Tl₂Se₅ (110) [No. 12], 12.3 Å thin film | BEEF-vdW | ionization energy: 4.40 eV
Sn₄AuCo₂ (0001) [No. 166], 9.0 Å thin film | PBEsol | surface energy γ: 0.97 J m⁻²
VGeO₄ [No. 109] | r2SCAN | bulk modulus B: 259 GPa
ThSrBr₆, I on the Br site (next to 2 Th) in a sheet, on 1 of 24 sublattice sites | HSE06 | computed largest gap near E_F: 3.619 eV | computed HOMO-LUMO gap: 3.619 eV
LaBS3 [P21/m], (100) surface, 5.0 Å film | LDA (remark: doubtful: it includes the strain energy of another functional's geometry) | surface energy γ: 0.28 J m⁻²
Al₅NAs₃Sb [No. 1], Bi on the Sb site, on 1 of 4 sublattice sites | AM05 | computed HOMO-LUMO gap: 0.000 eV
Ti5InBi2 [I4/mcm] | r²SCAN+SOC | electronic density of states near the Fermi level (within about 0.4 eV): 0.918 states/eV per atom
Ti4Mo2Si5 [C2/c], Sb substituting for Si (next to 4 Mo, 3 Si and 3 Ti), 1 in 20 | HSE06 (remark: doubtful: it includes the strain energy of another functional's geometry) | ΔE_sub: 1.87 eV
SnVO₂ (11-20) [No. 166], 7.6 Å thin film | r2SCAN | surface energy γ: 0.91 J m⁻²
Al₂Pt₂LaMg [No. 164] | PBEsol | electronic density of states near the Fermi level (within about 0.2 eV): 0.602 states/eV per atom
Li4RuH6 [R-3c], neutral Li vacancy (8-fold site), 44-atom cell, from the pure elements | HSE06 (remark: doubtful: the cell's symmetry or starting geometry may have kept it from a lower structure) | defect formation energy: 3.27 eV
NiFe₂Mn [No. 187] | PET-OMat-S (machine-learned potential) | bulk modulus B: 139 GPa
MgSe [Cm] | MS1 | electron effective mass: 0.23 m0
Co₃Rh [No. 194] | PBEsol | minimum optical phonon frequency ω_min at the Γ point (imaginary modes negative): 110.4 cm^-1
ZnAg₂BaF₈ [No. 2], neutral F self-interstitial, 36 atoms/cell | PBEsol | electronic density of states near the Fermi level (within about 0.4 eV): 0.380 states/eV per atom
beta-HgS [F-43m], Bi substituting for S, 1 in 16 | PET-OMat-S (machine-learned potential) | ΔE_sub: 1.48 eV
ZrTe3 [P21/m] | LAK (remark: doubtful: it includes the strain energy of another functional's geometry) | formation energy per atom: -0.68 eV/atom
CuGeO₃, Li on the Cu site in a sheet, on 1 of 6 sublattice sites | HSE06 (remark: doubtful) | ionization energy: 8.15 eV
Pd2Cu3Ga8 [Cmmm], Si substituting for Ga (next to 4 Cu, 4 Ga and 2 Pd), 1 in 16 | r2SCAN | electronic density of states near the Fermi level (within about 0.4 eV): 0.292 states/eV per atom
InFeTi₂, slab cut parallel to the (110) plane, ~8 Å thick, indexed on the ordered crystal's axes | LDA | electronic density of states near the Fermi level (within about 0.2 eV): 0.955 states/eV per atom
face-centered cubic Pd, As substitutional, on 1 of 27 sublattice sites | r²SCAN+SOC | electronic density of states near the Fermi level (within about 0.4 eV): 1.484 states/eV per atom
1T-TaS₂ [No. 164], In on the Ta site, on 1 of 9 sublattice sites | r²SCAN+rVV10 | a-axis lattice constant: 3.431 Å | lattice parameter c: 5.901 Å | average nearest-neighbor distance at the 6-coordinate dopant site: 2.573 Å | ΔV_atom/V_atom: 3.064 %
Hf2NiC [Cmcm], (110) surface, 16.4 Å film | mBEEF | electronic density of states near the Fermi level (within about 0.2 eV): 0.524 states/eV per atom
AlIn₂N₃ (11-20) [No. 164], 9.4 Å thin film | r²SCAN+D4 | surface energy γ: 2.01 J m⁻²
AlZn₂Y₂ (100) [No. 127], 13.8 Å thin film | HSE12 | electron work function: 2.85 eV
WTiGe₂Si₂ [No. 22] | PET-OMAD-S (machine-learned potential) | bulk modulus B: 163 GPa
RuW₂Ta₂ [No. 139], neutral W-site vacancy, 25 atoms/cell | rMS-RPBEl | electronic density of states near the Fermi level (within about 0.4 eV): 0.617 states/eV per atom
Ag₃Au₂La₃ [No. 189], neutral interstitial O, 24-atom supercell, referenced to the pure elements | AM05 (remark: doubtful: it includes the strain energy of another functional's geometry) | defect formation energy: -4.51 eV
Sr₃SeTe₂ [No. 164], neutral Se-site vacancy, 24-atom supercell, referenced to the pure elements | HSE06 (remark: doubtful: it includes the strain energy of another functional's geometry) | defect formation energy: 4.91 eV
Bi₃Te₂S [No. 164], Pt on the Bi site (next to 3 S), on 1 of 18 sublattice sites | r²SCAN+rVV10 | ΔE_sub: 1.51 eV
ZnMnF₄ (010) [No. 14], 9.6 Å thin film | PBEsol (remark: not the ground state) | electron affinity (EA): 4.46 eV
BSe [No. 166], 2D sheet, 1-layer slab | HSE12 | computed lowest direct band-gap energy E_dir: 4.676 eV